At the r2SCAN+rVV10 level, a Cl atom (bonded to 3 Mo of the surface; one of 2 alike) of reacted AlCl3 (split into AlCl (on Mo) and 2 × Cl (on Mo)) on uncovered (110) face of molybdenum (adsorbed at an areal density of 0.89/nm²) (remark: other products may be lower) shows a d_min(Cl_ads–Mo_surf) of 2.50 Å, a longest Cl–Mo(surf) bond length of 2.56 Å and a height z (z = 0 at the top heavy atom of the adsorbate-free surface) of 1.9 Å.